First-principles data

Compound, Space group, Case, Method, Remark, Result
InGaN2, "P3m1, No. 156", -, PET-OMAD-S (machine-learned potential), without LO-TO splitting, highest optical phonon frequency at Γ 640 cm⁻¹
double perovskite Ba2HoSbO6, -, -, PBEsol, not the ground state, maximum site-projected spin moment 3.834 Bohr magnetons
NaLaSeS, "C2/m, No. 12", -, PET-OMat-S (machine-learned potential), -, GH 20.29 GPa; polycrystalline Young's modulus (Hill) 50.97 GPa; highest Gamma-point phonon wavenumber of the calculated cell 221.8 cm⁻¹; energy relative to the composition-weighted average of NaLaSe2 and NaLaS2 in their R-3m forms 5.526 meV/atom; Poisson's ratio (Voigt–Reuss–Hill average) 0.256; longitudinal sound velocity vl (polycrystalline) 3.863 km s⁻¹
Ga2AlP2Sb, P3m1, at 6 GPa, HSE06, -, calculated minimum direct band gap 0.755 eV